DFT results

When Co2 Fe1 Ge2 [Pmma, #51] is calculated with GGA-PBEsol, the near-Fermi-level density of states (DOS, window half-width ≈ 0.4 eV) is 0.874 states/eV per atom, the spin polarization around the Fermi energy is -28.91 %, the Hill-averaged shear modulus G$_H$ is 89.19 GPa, the VRH-averaged elastic modulus E is 231.1 GPa, the highest spin moment of any atom is 2.185 μ_B and the VRH Poisson's ratio is 0.295.

When a Ta substitutional on Nb (site 2 of 4) in C2 Ge1 Nb1 [P3m1, #156] (25% Ta doping) is calculated with MS2, the near-Fermi-level density of states (DOS, window half-width ≈ 0.4 eV) is 0.294 states/eV per atom.

When a neutral Te-on-Se antisite defect in a sheet of Se1 Te3 W2 (36-site supercell) is calculated with GGA-PBEsol, the near-Fermi-level density of states (DOS, window half-width ≈ 0.4 eV) is 0.252 states/eV per atom.

When Ag6 Sn5 [C2/m, #12] is calculated with r²SCAN+SOC, the near-Fermi-level density of states (DOS, window half-width ≈ 0.4 eV) is 0.341 states/eV per atom.

When Al4 Co1 Ir1 Rh1 [Amm2, #38] is calculated with SCAN, the near-Fermi-level density of states (DOS, window half-width ≈ 0.4 eV) is 0.387 states/eV per atom.

We ran LDA on Pd2 Sb1 Sr1 [Pnma, #62] and found that its near-Fermi-level density of states (DOS, window half-width ≈ 0.4 eV) is 0.335 states/eV per atom.

We ran SOGGA on an In substitutional on Sn (site 3 of 3) in Au1 Cu7 Sn8 [P2/m, #10] (substitution level 1/16) and found that its near-Fermi-level density of states (DOS, window half-width ≈ 0.4 eV) is 0.330 states/eV per atom.

When a Co substitutional on Fe in Fe2 K1 La1 O6 [P4/mmm, #123] (substitution level 1/8) is calculated with r²SCAN, the near-Fermi-level density of states (DOS, window half-width ≈ 0.4 eV) is 0.163 states/eV per atom, the spin polarization around the Fermi energy is 14.45 %, the total magnetic moment per cell is 28.85 μ_B and the highest spin moment of any atom is 3.298 μ_B.

We ran r²SCAN+SOC on a neutral Al-site vacancy (site 3 of 3) in Al8 Co1 Hf2 [P4/mmm, #123] (33-site supercell) and found that its near-Fermi-level density of states (DOS, window half-width ≈ 0.4 eV) is 0.347 states/eV per atom.

We ran GGA-PBEsol on a Co substitutional on Nb in L12 NbRu$_3$ (substitution level 1/8) and found that its near-Fermi-level density of states (DOS, window half-width ≈ 0.4 eV) is 1.087 states/eV per atom, its spin polarization around the Fermi energy is -0.10 % and its highest spin moment of any atom is 0.501 μ_B.

When a neutral Si-site vacancy in C4 Hf2 Nb1 Si1 [Pmc2$_1$, #26] (32-site supercell) is calculated with GGA-PBEsol, the near-Fermi-level density of states (DOS, window half-width ≈ 0.4 eV) is 0.228 states/eV per atom.

We ran MS0 on a W substitutional on Sc in Ga1 Pt1 Sc1 [P$\bar{6}$2m, #189] (11.1% W doping) and found that its near-Fermi-level density of states (DOS, window half-width ≈ 0.4 eV) is 0.509 states/eV per atom.

We ran rev-vdW-DF2 on the neutral Cu self-interstitial in Ca1 Cu2 Ge1 [P6$_3$/mmc, #194] (32-site supercell) and found that its near-Fermi-level density of states (DOS, window half-width ≈ 0.4 eV) is 0.332 states/eV per atom.

We ran r²SCAN on a neutral Cu-site vacancy (next to 4 Co, 6 Cu and 2 Pt) in Co2 Cu5 Pt1 [Cmmm, #65] (32-site supercell) and found that its near-Fermi-level density of states (DOS, window half-width ≈ 0.4 eV) is 0.502 states/eV per atom, its spin polarization around the Fermi energy is -41.28 % and its highest spin moment of any atom is 1.980 μ_B.

We ran HSE03 on the neutral B self-interstitial in Ni$_2$B (dinickel boride) [Pnma, #62] (24-site supercell) and found that its near-Fermi-level density of states (DOS, window half-width ≈ 0.4 eV) is 0.316 states/eV per atom.

When a Nb substitutional on Ir in L10 VIr [P4/mmm, #123] (substitution level 1/16) is calculated with r²SCAN+rVV10, the near-Fermi-level density of states (DOS, window half-width ≈ 0.4 eV) is 0.863 states/eV per atom.